Simulation summary

With r2SCAN+rVV10, we obtain for the reaction Zn-O + H2 → Zn-H + H-O of one molecule with one Zn-O bond in InGaZnO4 in non-crystalline form (at one 1.97 Å bond picked for a low transition state, with the attacked Zn bonded to 4 O, and the leaving O to 2 Zn and 2 In at angles of 84°, 113° and 166° to the bond, in the product) (remark: a learned potential made the glass; other bonds change too; reducing the cations instead may be far more favourable) a Bader effective charge of the Zn being attacked of 1.19 e, an atoms-in-molecules (AIM) net charge of the leaving oxygen of -1.31 e, a q_Bader(attacking H of the molecule) of -0.32 e and a Bader charge of the transferred hydrogen of 0.63 e.